Formula, Space group, Case, Functional, Remark, Result
4H-silver, "P6_3/mmc, #194", "(0001)-oriented surface, 16.3 Å film", PW91, -, density of states within about 0.2 eV of the Fermi level 0.286 states/eV per atom
Te (tellurium), -, "thin (100)-oriented layer, about 11 Å thick", r²SCAN+D3(BJ)+SOC, doubtful, density of states within about 0.2 eV of the Fermi level 0.500 states/eV per atom
L12 LaPd3, "Pm-3m, #221", "(111)-oriented surface, 9.6 Å film", PBEsol, -, density of states within about 0.2 eV of the Fermi level 0.344 states/eV per atom
LiOsO3 (lithium osmate), "R-3c, #167", "(11-20)-oriented surface, 10.2 Å film", PBE, -, density of states within about 0.2 eV of the Fermi level 0.444 states/eV per atom
C11b tungsten disilicide, -, "(001)-oriented surface, 7.8 Å film", LDA, -, density of states within about 0.2 eV of the Fermi level 0.618 states/eV per atom
Hf, P6/mmm, "(0001) surface, 7.1 Å film", PBE, -, density of states within about 0.2 eV of the Fermi level 0.924 states/eV per atom
RhSi (rhodium silicide), "P2_1/c, #14", "(001)-oriented surface, 5.1 Å film", PBE, -, density of states within about 0.2 eV of the Fermi level 0.457 states/eV per atom
Fe3Ni2, -, "thin (110)-oriented layer, about 8 Å thick ({321} on the underlying cubic axes)", LDA, -, density of states within about 0.2 eV of the Fermi level 1.207 states/eV per atom; spin polarisation near the Fermi level -52.66 %; largest spin moment on one atom 2.649 μB